First-principles data

crystal	symmetry	system	functional	remark	solution energy of Ti relative to bulk Ti [eV]
NbN	P$\bar{6}$m2	Ti interstitial defect (Ti$_{\mathrm{i}}$)	r²SCAN	not checked against measurements	9.63